Pb5C3Ge2 (P3m1, No. 156); optB88-vdW; N(E) within ~0.2 eV of EF 0.268 states/eV per atom
Hf2TiN3 (P-3m1, No. 164); revPBE; N(E) within ~0.2 eV of EF 0.348 states/eV per atom
TaV2NbSi4 (Pmmm), at 4 GPa; PBEsol; N(E) within ~0.2 eV of EF 0.620 states/eV per atom
HfSeTe (P-6m2, No. 187), -1.5% biaxial strain in the (0001) plane, other dimensions held; r²SCAN+rVV10; N(E) within ~0.2 eV of EF 0.262 states/eV per atom
Ti4NbN5 (R-3m, No. 166); PET-MAD-S 1.6 (machine-learned potential); elastic stiffness c44 185.9 GPa
Fe3TlTe3 (P63/m, No. 176), +0.8% uniaxial strain along [0001]; CHGNet 0.3.0 (machine-learned potential); E_strain 0.219 meV per atom; uniaxial stress (tension positive) 0.307 GPa
Ga5AlP2As4 (R3); HSE06@PBE; computed electronic band gap 1.61 eV
Ba2ZrTiO6 (Amm2, No. 38), +1% uniaxial strain along [100]; LDA; CBM effective mass 0.72 m_0
TiMoRu3Co3 (Pm, No. 6); LDA; computed electronic band gap 0.00 eV
RuCoPtSi6 (Imm2, No. 44); LDA; N(E) within ~0.2 eV of EF 0.244 states/eV per atom
scheelite-type CaZnF4; HSE06@PBE; computed lowest direct bandgap 7.460 eV
ordered Ge0.3Si0.7 (Imm2, No. 44), +1.5% biaxial strain in the (001) plane; r²SCAN; distance from Ge to its farthest first-shell neighbor 2.422 Å; (001) out-of-plane strain -1.082 %